Simulation summary

With DFT-LDA, we obtain for rhombohedral CsGeCl3 (space group R3m) (+1.5% uniaxial strain along [1-100], other dimensions held) a calculated band gap of 2.0 eV.
With DFT (PBE), we obtain for a 2D form of BiSbSe3 a mean electron mass of 0.12 m_e.
With DFT (PBEsol), we obtain for A-lanthanum sesquioxide (ε_biax = +1.5% in the (0001) plane) a calculated band gap of 3.6 eV. Measurements on unstrained La2O3 (P-3m1) find a band gap of 6.0 eV.
With DFT (PBEsol), we obtain for ordered PbZr0.5Ti0.5O3 (space group Amm2) (uniaxial ε_[100] = +2%, ε_⊥ = 0) a mean distance to the nearest neighbour of 2.036 Å, a shortest distance from Pb to its first shell of neighbours of 2.419 Å and a longest distance from Pb to its first shell of neighbours of 3.018 Å.